Computed values

clean Co(0001) surface, reaction MoCl5 → MoCl4* + Cl* at a full inhibitor layer of butanethiol (bound by BuSH → C4H9S* + ½ H2; 6.1 per nm²), 1.47 nm² cell, gas at 10 Pa by transition-state theory on rev-vdW-DF2//r2SCAN+rVV10 (remark: not checked against measurements; a surface atom is drawn up, over an unknown barrier; from a constrained structure, not a true saddle; the adsorbed precursor is ionized, so this holds only at about one per cell; with estimated vibrations) => log10 of the rate constant from the adsorbed state in s⁻¹ at 400 °C -13.3
bare TiN(100) surface, reaction [CH3O]* + Mo(CO)6 → [CH3O]Mo(CO)5* + CO at a full inhibitor layer of trimethoxy(propyl)silane (bound by Si(nPr)(OMe)3 → SiC5H13O2* + CH3O*; 1.7 per nm²), less one molecule per cell,, 1.78 nm² cell, gas at 10 Pa by transition-state theory on optB88-vdW//r2SCAN+rVV10 (remark: not checked against measurements; an upper limit; other bonds change too; with estimated vibrations) => log10(net TOF / s⁻¹) at 150 °C, without competing reactions 4.2, log10(net TOF / s⁻¹) at 250 °C, without competing reactions 4.1, log10(net TOF / s⁻¹) at 350 °C, without competing reactions 4.1
a-SiO2 (4.1 OH/nm²), HfCl4 adsorbed on a full inhibitor layer of (dimethylamino)dimethyl(3,3,3-trifluoropropyl)silane (bound by SiMe2(C2H4CF3)(NMe2) + H* → SiC5H10F3* + C2H7N; 2.1 per nm²), 1.45 nm² cell, gas at 10 Pa by transition-state theory on r2SCAN+rVV10 (remark: not checked against measurements; one patch of a glass that a learned potential made; the slab has a lower form; with estimated vibrations) => log10 of the equilibrium fractional coverage by the intact molecule at 250 °C, ignoring reactions -6.7
OH-covered m-HfO2(-111) (terminal hydroxyls: 2.3 nm⁻², bridging hydroxyls: 2.3 nm⁻²), reaction Ru(tmm)(CO)3 → RuC7H6O3* (in which the surface's O-H bond parts; Ru(tmm)(CO)3 = tricarbonyl(trimethylenemethane)ruthenium) at a full inhibitor layer of (dimethylamino)trimethylsilane (bound by SiMe3(NMe2) + H* → SiC3H9* + C2H7N; 3.1 per nm²), less one molecule per cell,, 1.31 nm² cell, gas at 10 Pa by transition-state theory on ωB97M-V//r2SCAN+rVV10 (remark: not checked against measurements; the reference layer relaxed to a lower form; with estimated vibrations) => k_B T² d ln k/dT for the reaction from the adsorbed state at 250 °C 1.09 eV, log10 of the rate constant from the adsorbed state in s⁻¹ at 250 °C 2.6, log10(k_rev/s⁻¹) at 250 °C 4.6, log₁₀ of the forward reaction rate per surface site (s⁻¹) at 250 °C, back reaction ignored -6.1
model Ru native oxide: disordered RuO2 overlayer on Ru(0001), 3.8 OH per nm², reaction O-H* + HfCp(OMe)3 → O-Hf(OMe)3* + CpH (HfCp(OMe)3 = (cyclopentadienyl)trimethoxohafnium), 1.57 nm² cell, gas at 10 Pa by transition-state theory on optB88-vdW//r2SCAN+rVV10 (remark: r2SCAN+rVV10 missed its lab check on sticking probabilities; includes a change of the surface's moments; includes a rearrangement of the surface; its electronic state is in doubt; one patch of a glass that a learned potential made; with estimated vibrations) => log10 of the rate constant from the adsorbed state in s⁻¹ at 250 °C 0.5
clean Mo(110) surface, reaction Mo(CO)6 → Mo(CO)5* + CO* at a full inhibitor layer of octylphosphonic acid (bound by OctPO3H2 → PC8H18O3* + ½ H2; 5.9 per nm²), less one molecule per cell,, 1.54 nm² cell, gas at 10 Pa by transition-state theory on r2SCAN+rVV10 (remark: not checked against measurements; from a constrained structure, not a true saddle; other bonds change too; the final products' energy is unknown; the inhibitors move aside, over an unknown barrier; the reference layer relaxed to a lower form; the top may be a constrained point on the way into the layer; with estimated vibrations) => log10(net TOF / s⁻¹) at 150 °C, without competing reactions -41.8, log10(net TOF / s⁻¹) at 250 °C, without competing reactions -34.5, log10(net TOF / s⁻¹) at 350 °C, without competing reactions -29.5
hydroxylated rutile SnO2(110) (4.7 terminal and 4.7 bridging OH per nm²), reaction O-H* + MoO2Cl2 → O-MoO2Cl* + HCl at a full inhibitor layer of (dimethylamino)trimethylsilane (bound by SiMe3(NMe2) + H* → SiC3H9* + C2H7N; 2.3 per nm²), less one molecule per cell,, 1.29 nm² cell, gas at 10 Pa by transition-state theory on optB88-vdW//r2SCAN+rVV10 (remark: not checked against measurements; sensitive to the slab's thickness; with estimated vibrations) => k_B T² d ln k/dT for the reaction from the adsorbed state at 400 °C 0.68 eV, log10 of the rate constant from the adsorbed state in s⁻¹ at 400 °C 8.2, log10(k_rev/s⁻¹) at 400 °C 10.0, log10 of the reaction probability per impingement at T = 400 °C -3.2
wurtzite CoO(0001) with 5.7 bridging OH per nm² (a model of cobalt's native oxide), bis(dimethylamino)dimethylsilane adsorbed, 1.40 nm² cell, gas at 10 Pa by transition-state theory on r2SCAN+rVV10 (remark: not checked against measurements; includes a rearrangement of the surface) => log10 of the equilibrium fractional coverage by the intact molecule at 250 °C, ignoring reactions -8.0
native oxide of molybdenum, modeled as amorphous MoO3 with 4.1 OH per nm², reaction O-H* + Ru(tmm)(CO)3 → O-Ru(CO)3(tmm·H)* (Ru(tmm)(CO)3 = tricarbonyl(trimethylenemethane)ruthenium) at a full inhibitor layer of aniline (bound by aniline + OH* → C6H6N* + H2O; 2.7 per nm²), 1.46 nm² cell by r2SCAN+rVV10 (remark: not checked against measurements; a surface atom is drawn up, over an unknown barrier; from a constrained structure, not a true saddle; one patch of a glass that a learned potential made) => transition-state energy referenced to the reactants at infinite separation 0.67 eV, barrier height measured from the adsorbed state 1.45 eV, transition-state energy difference between the inhibited and uninhibited surfaces (inhibited − uninhibited, each at its best site) 0.62 eV
AlN(0001), with NH2 on three in four of the top Al atoms and NH3 on the rest, carrying the product of N-H* + MoCp2H2 → N-MoH2(C5H5)* + CpH, H2 adsorbed, 1.00 nm² cell by r2SCAN+rVV10 (remark: not checked against measurements; the polar slab has an unscreened field; the precursor's own reaction is doubtful) => molecular E_ads, negative for exothermic adsorption -0.09 eV
bare Cu(111), reaction [C6H6N]* + Ru(EtCp)2 → EtCp* + [C6H6N]Ru(EtCp) (Ru(EtCp)2 = bis(ethylcyclopentadienyl)ruthenium) at a full inhibitor layer of aniline (bound by aniline → C6H6N* + ½ H2; 5.4 per nm²), less one molecule per cell,, 1.48 nm² cell by r2SCAN+rVV10 (remark: not checked against measurements; a higher saddle may lie on the way; a surface atom is drawn up, over an unknown barrier; an inhibitor lifts off the surface, over an unknown barrier; from a constrained structure, not a true saddle; the products lie above the transition state) => transition-state energy referenced to the reactants at infinite separation 3.40 eV
clean NiSi(010) (Pnma setting, b the shortest axis), reaction Ru(EtCp)2 → Ru(EtCp)* + EtCp* (Ru(EtCp)2 = bis(ethylcyclopentadienyl)ruthenium) at a full inhibitor layer of butanethiol (bound by BuSH → C4H9S* + H*; 4.4 per nm²), less one molecule per cell,, 1.13 nm² cell, gas at 10 Pa by transition-state theory on r2SCAN+rVV10 (remark: not checked against measurements; from a constrained structure, not a true saddle; the final products' energy is unknown; the reference layer relaxed to a lower form; the slab has a lower form; with estimated vibrations) => log10(net TOF / s⁻¹) at 150 °C, without competing reactions -44.6, log10(net TOF / s⁻¹) at 250 °C, without competing reactions -36.4, log10(net TOF / s⁻¹) at 350 °C, without competing reactions -30.7
clean W(110) surface, reaction HfCpCl3 → C5H4Cl3Hf* + H* (by C-H scission; HfCpCl3 = trichloro(cyclopentadienyl)hafnium) at a full inhibitor layer of butanethiol (bound by BuSH → C4H9S* + ½ H2; 6.1 per nm²), less one molecule per cell,, 1.48 nm² cell by r2SCAN+rVV10 (remark: the inhibitors move aside, over an unknown barrier; the reference layer relaxed to a lower form) => atoms-in-molecules (AIM) charge of the reacting C atom at the transition state -0.54 e, atoms-in-molecules (AIM) charge of the reacting H atom at the transition state -0.06 e
amorphous WO3 with 4.1 OH per nm² (a model of tungsten's native oxide), carrying the product of O-H* + Ru(dmbd)(CO)3 → O-Ru(CO)3(dmbd·H)*, reaction Ru(CO)3(dmbd·H)* + H2 → Ru(CO)2(dmbd·H)(H2)* + CO, 1.46 nm² cell, gas at 10 Pa by transition-state theory on r2SCAN+rVV10 (remark: not checked against measurements; one patch of a glass that a learned potential made; the ligand could probably leave far faster unaided; the saddle may be that of another motion; with estimated vibrations) => log10(net TOF / s⁻¹) at 150 °C, without competing reactions -10.1, log10(net TOF / s⁻¹) at 250 °C, without competing reactions -7.0, log10(net TOF / s⁻¹) at 350 °C, without competing reactions -4.8, log10(net TOF / s⁻¹) at 450 °C, without competing reactions -3.3
amorphous Si3N4 with 4.3 NH2 and 4.3 NH per 100 Å² of surface, reaction N-H* + Hf(NMe2)4 → N-Hf(NMe2)3* + HNMe2 (Hf(NMe2)4 = tetrakis(dimethylamido)hafnium) at a full inhibitor layer of octylphosphonic acid (bound by OctPO3H2 + NH2* → PC8H18O3* + NH3; 4.3 per nm²), 1.16 nm² cell by HSE06-D3(BJ)//r2SCAN+rVV10 (remark: not checked against measurements; from a constrained structure, not a true saddle; its edge-sharing tetrahedra may be unusually reactive; one patch of a glass that a learned potential made; other bonds change too; the slab has a lower form) => transition-state energy referenced to the reactants at infinite separation 12.19 eV, barrier height measured from the adsorbed state 12.78 eV, transition-state energy difference between the inhibited and uninhibited surfaces (inhibited − uninhibited, each at its best site) 13.12 eV
silicon (100) surface, 2×1 dimer reconstruction, with one chlorine atom on each dimer atom, MoOCl4 adsorbed, 1.18 nm² cell by rev-vdW-DF2//r2SCAN+rVV10 (remark: not checked against measurements) => molecular E_ads, negative for exothermic adsorption -0.40 eV
clean Ru(0001) surface, reaction Ni(dmap)2 → C10H23N2NiO2* + H* (by C-H scission; Ni(dmap)2 = bis(1-dimethylamino-2-propoxo)nickel), 1.57 nm² cell, gas at 10 Pa by transition-state theory on optB88-vdW//r2SCAN+rVV10 (remark: r2SCAN+rVV10 missed its lab check on sticking probabilities; its electronic state is in doubt; with estimated vibrations) => log10(k_rev/s⁻¹) at 250 °C 1.1
a-Al2O3 (7.2 OH/nm²), reaction O-H* + SiHCl3 → O-SiHCl2* + HCl, 1.11 nm² cell, gas at 10 Pa by transition-state theory on optB88-vdW//r2SCAN+rVV10 (remark: r2SCAN+rVV10 missed its lab check on sticking probabilities; a lower path may exist; an adduct forms first, over the path's highest saddle; one patch of a glass that a learned potential made; other bonds change too; the slab has a lower form) => log10 of the reaction probability per impingement at T = 250 °C -0.9
Si(100)-(2×1), with one H on each dimer atom versus amorphous Si3N4 with 4.3 NH2 and 4.3 NH per nm², initial uptake of bis(acetylacetonato)dioxomolybdenum with no inhibitor, precursor at 10 Pa by transition-state theory on rev-vdW-DF2//r2SCAN+rVV10 (no better than guessing on published processes) (remark: this method missed its lab check on sticking probabilities; first steps on ideal surfaces, not a film's selectivity; one patch of a glass that a learned potential made; the slab has a lower form; this approach missed its lab check on selectivity; uptake on Si3N4 may be too low) => log10 of the ratio of the uptake rate on H-terminated Si to that on Si3N4 at 150 °C -2.1
hydroxylated monoclinic ZrO2(-111), with 4.5 bridging OH per nm², carrying the product of O-H* + MoO2Br2 → O-MoO2Br* + HBr, reaction MoO2Br* + H2 → MoHO2* + HBr, 1.33 nm² cell by optB88-vdW//r2SCAN+rVV10 (remark: not checked against measurements; the reference surface relaxed to a lower form) => transition-state energy referenced to the reactants at infinite separation 1.56 eV, reaction energy before product desorption, relative to the separated reactants 1.46 eV, ΔE_rxn (separated reactants → separated products) 1.68 eV, gaseous product desorption energy 0.22 eV
clean Pt(111) surface, reaction HfCl4 → HfCl3* + Cl* at a full inhibitor layer of aniline (bound by aniline → aniline*; 1.8 per nm²), 1.67 nm² cell, gas at 10 Pa by transition-state theory on r2SCAN+rVV10 (remark: not checked against measurements; from a constrained structure, not a true saddle; the top may be a constrained point on the way into the layer; with estimated vibrations) => log10(k_rev/s⁻¹) at 250 °C 2.8
4H-SiC(0001), with one H on each top Si atom, reaction Si-H* + HfCp(NMe2)3 → Si-Hf(C5H5)(NMe2)2* + HNMe2 (HfCp(NMe2)3 = (cyclopentadienyl)tris(dimethylamido)hafnium), 0.98 nm² cell, gas at 10 Pa by transition-state theory on optB88-vdW//r2SCAN+rVV10 (remark: r2SCAN+rVV10 missed its lab check on sticking probabilities; from a constrained structure, not a true saddle; on the hexagonally stacked one of this polytype's two terraces; with estimated vibrations) => log10(net TOF / s⁻¹) at 150 °C, without competing reactions -16.7, log10(net TOF / s⁻¹) at 250 °C, without competing reactions -14.4, log10(net TOF / s⁻¹) at 350 °C, without competing reactions -12.7, log10(net TOF / s⁻¹) at 450 °C, without competing reactions -11.5